When Mo(PhEt)2 adsorbed on Mo(110) precovered with 1.1 PhEt per nm² (1.75 nm² cell, PhEt: ethylbenzene) is calculated with rev-vdW-DF2, the q_ads (Bader) is -0.81 e, the adsorption-induced work function shift Δφ is -0.45 eV and the harmonic ν_max of the adsorbate is 3086 cm^-1. We ran rev-vdW-DF2 on Ir(211) with adsorbed CH₃C and found that its q_ads (Bader) is -0.25 e, its ΔWF on adsorption, 1.09 nm² per adsorbate is -0.39 eV and its harmonic ν_max of the adsorbate is 2990 cm^-1. When CO₂ on mono-H-terminated Si(100)-(2×1), both dimer atoms carrying one H each (molecular adsorbate, areal density 0.85 nm⁻²) is calculated with r²SCAN+rVV10 (remark: at best metastable, as a reacted form is lower in r2SCAN+rVV10), the adsorbate net charge from Bader analysis is -0.03 e and the shift in the local vacuum level above the surface upon adsorption is 0.03 eV. We ran rev-vdW-DF2 on RuCl on O-precovered Ru(0001) (11.8 O/nm²) (slab cell with a surface area of 1.02 nm²) and found that its q_ads (Bader) is 0.77 e, its adsorption-induced work function shift Δφ is -0.11 eV and its harmonic ν_max of the adsorbate is 402 cm^-1. When the CH₂CHCHC adsorbate on (021)-oriented C49 TiSi₂ terminated by its Si plane (lattice constants a < c < b) is calculated with rev-vdW-DF2, the q_ads (Bader) is -2.34 e, the ΔWF on adsorption, 1.36 nm² per adsorbate is -0.40 eV and the harmonic ν_max of the adsorbate is 2976 cm^-1. We ran r²SCAN+rVV10 on AlMeCl2 adsorbed on fluorinated α-Al2O3(0001), with 15.3 bridging F per nm² (molecular adsorbate, areal density 0.73 nm⁻²) and found that its adsorbate net charge from Bader analysis is 0.04 e and its shift in the local vacuum level above the surface upon adsorption is 0.19 eV. When NH₃ on the clean TiO₂-terminated tetragonal SrTiO₃(001) surface (molecular adsorbate, areal density 0.83 nm⁻²) is calculated with r²SCAN+rVV10 (remark: the real surface's reconstruction is left out), the adsorbate net charge from Bader analysis is 0.10 e and the shift in the local vacuum level above the surface upon adsorption is -0.78 eV. We ran rev-vdW-DF2 on COOH(ads) on the mixed Ni–Si termination of NiSi(010) (unit cell edges b < a < c) and found that its q_ads (Bader) is -0.72 e, its ΔWF on adsorption, 1.16 nm² per adsorbate is -0.19 eV and its harmonic ν_max of the adsorbate is 3597 cm^-1. We ran rev-vdW-DF2 on Co(0001) with adsorbed CF₂ and found that its q_ads (Bader) is -0.49 e, its ΔWF on adsorption, 0.85 nm² per adsorbate is 0.25 eV and its harmonic ν_max of the adsorbate is 969 cm^-1. We ran rev-vdW-DF2 on Al(CH3)3Cl adsorbed on Al-terminated Al3Ti(110) and found that its q_ads (Bader) is -0.86 e, its ΔWF on adsorption, 1.4 nm² per adsorbate is -0.05 eV and its harmonic ν_max of the adsorbate is 3091 cm^-1. When AlMe2Cl adsorbed on hydroxylated monoclinic ZrO2(-111), with 4.5 bridging OH per nm² (molecular adsorbate, areal density 0.75 nm⁻²) is calculated with r²SCAN+rVV10 (remark: partly dissociated, with a bond stretched by over 18%; a bond of the surface opens), the adsorbate net charge from Bader analysis is 0.13 e and the shift in the local vacuum level above the surface upon adsorption is 0.46 eV. We ran rev-vdW-DF2 on O₂ on Cl-precovered Rh(111) (4.0 Cl/nm²) (slab cell with a surface area of 1.01 nm²) and found that its q_ads (Bader) is -0.64 e, its adsorption-induced work function shift Δφ is 0.28 eV and its harmonic ν_max of the adsorbate is 795 cm^-1. We ran r²SCAN+rVV10 on Sn(NMe2)4 adsorbed on amorphous SiO2 with 4.1 Si-CH3 per nm² (molecular adsorbate, areal density 0.69 nm⁻²) (remark: one small patch, and a learned potential made the glass) and found that its adsorbate net charge from Bader analysis is 0.03 e and its shift in the local vacuum level above the surface upon adsorption is 0.04 eV. When TaF₅ on freestanding 1L-MoS₂ (molecular adsorbate, areal density 0.72 nm⁻²) is calculated with r²SCAN+rVV10, the adsorbate net charge from Bader analysis is -0.10 e and the shift in the local vacuum level above the surface upon adsorption is 0.24 eV. We ran r²SCAN+rVV10 on H2 adsorbed on fluorinated monoclinic HfO2(-111), with 18.3 F per nm² (coverage 0.76 per nm², intact) (remark: the surface is metastable, as it has a lower form) and found that its adsorbate net charge from Bader analysis is 0.01 e and its shift in the local vacuum level above the surface upon adsorption is -0.05 eV. When the Mo(HF)NF₃ adsorbate on the mixed molybdenum/nitrogen termination of beta-Mo₂N(001) is calculated with rev-vdW-DF2 (remark: some starts fell apart, so it may be short-lived), the q_ads (Bader) is -1.57 e, the ΔWF on adsorption, 1.08 nm² per adsorbate is 0.77 eV and the harmonic ν_max of the adsorbate is 3039 cm^-1. When adsorbed CoH(PF₃)₃ on Si-terminated CoSi₂(111) is calculated with rev-vdW-DF2, the q_ads (Bader) is -0.39 e, the ΔWF on adsorption, 1.49 nm² per adsorbate is 0.18 eV and the harmonic ν_max of the adsorbate is 1167 cm^-1. We ran r²SCAN+rVV10 on AlEt3 adsorbed on bare Pt(111) (coverage 0.94 per nm², intact) (remark: at best metastable, as a reacted form is lower in r2SCAN+rVV10) and found that its adsorbate net charge from Bader analysis is 0.27 e and its ΔWF on adsorption is -0.50 eV. When B2H6 adsorbed on bare W(110) (coverage 0.88 per nm², intact) is calculated with r²SCAN+rVV10 (remark: partly dissociated, with a bond stretched by over 18%; at best metastable, as a reacted form is lower in r2SCAN+rVV10), the adsorbate net charge from Bader analysis is -0.57 e and the ΔWF on adsorption is -0.01 eV. We ran rev-vdW-DF2 on Al(N(CH3)2)(EtCp) adsorbed on Al/Co-terminated CoAl(110) and found that its q_ads (Bader) is -0.29 e, its ΔWF on adsorption, 1.6 nm² per adsorbate is -0.73 eV and its harmonic ν_max of the adsorbate is 3032 cm^-1. When atomic O adsorbed on hydroxylated bixbyite Y2O3(111), with 3.1 bridging OH per nm² (coverage 0.52 per nm²) is calculated with r²SCAN+rVV10 (remark: a bond of the surface opens), the adsorbate net charge from Bader analysis is -0.83 e, the shift in the local vacuum level above the surface upon adsorption is 0.08 eV and the modulus of the adsorbate's Hirshfeld-projected spin magnetic moment is 0.00 μB. We ran rev-vdW-DF2 on Cu(111) with adsorbed CH₂CNCH₂ and found that its q_ads (Bader) is -0.41 e, its ΔWF on adsorption, 0.9 nm² per adsorbate is -0.91 eV and its harmonic ν_max of the adsorbate is 3113 cm^-1. We ran rev-vdW-DF2 on MoH2Cp adsorbed on Si-terminated hexagonal MoSi2(10-11) and found that its q_ads (Bader) is -0.03 e, its ΔWF on adsorption, 1.07 nm² per adsorbate is -0.87 eV and its harmonic ν_max of the adsorbate is 3161 cm^-1. We ran rev-vdW-DF2 on cyclo[CH₂CH₂CH₂CH₂CH](ads) on Ti₅Si₃(0001), Si/Ti-terminated (remark: the program warned about an electronic state) and found that its q_ads (Bader) is -0.62 e, its ΔWF on adsorption, 1.44 nm² per adsorbate is -0.61 eV and its harmonic ν_max of the adsorbate is 3008 cm^-1. We ran rev-vdW-DF2 on Hf(cyclo[CCHCHCHCH]) adsorbed on Hf/N-terminated HfN(100) (remark: the program warned about an electronic state) and found that its q_ads (Bader) is -0.24 e, its ΔWF on adsorption, 1.03 nm² per adsorbate is 0.48 eV and its harmonic ν_max of the adsorbate is 3125 cm^-1. When HNMe2 adsorbed on bare NiAl(110) (molecular adsorbate, areal density 1.08 nm⁻²) is calculated with r²SCAN+rVV10, the adsorbate net charge from Bader analysis is -0.08 e and the ΔWF on adsorption is -1.23 eV. When acetic acid adsorbed on TiN(111), with a full layer of NH in the places of the next N (molecular adsorbate, areal density 1.08 nm⁻²) is calculated with r²SCAN+rVV10 (remark: an idealized termination), the adsorbate net charge from Bader analysis is -0.04 e and the ΔWF on adsorption is 0.03 eV. We ran rev-vdW-DF2 on CHNH on Al/Rh-terminated RhAl(110) and found that its q_ads (Bader) is -0.71 e, its ΔWF on adsorption, 1.01 nm² per adsorbate is -0.56 eV and its harmonic ν_max of the adsorbate is 3324 cm^-1. We ran r²SCAN+rVV10 on BF₃ adsorbed at the bare (111) facet of Cu₂O (molecular adsorbate, areal density 0.81 nm⁻²) and found that its adsorbate net charge from Bader analysis is -0.03 e and its shift in the local vacuum level above the surface upon adsorption is 0.73 eV. When Ir(CH2CHCH2) adsorbed on Si-terminated IrSi(011) (axes b < a < c) is calculated with rev-vdW-DF2, the q_ads (Bader) is -0.46 e, the ΔWF on adsorption, 1.57 nm² per adsorbate is -0.33 eV and the harmonic ν_max of the adsorbate is 3114 cm^-1. When SiMe3Cl adsorbed on fluorinated anatase TiO2(101), with 5.2 terminal F and 5.2 bridging F per nm² (molecular adsorbate, areal density 0.86 nm⁻²) is calculated with r²SCAN+rVV10, the adsorbate net charge from Bader analysis is 0.04 e and the shift in the local vacuum level above the surface upon adsorption is -0.46 eV. When acac adsorbed on Al-terminated θ-CuAl2(001) (acac: acetylacetonate) is calculated with rev-vdW-DF2 (remark: the surface itself rearranges), the q_ads (Bader) is -2.49 e, the ΔWF on adsorption, 1.46 nm² per adsorbate is -0.41 eV and the harmonic ν_max of the adsorbate is 3045 cm^-1.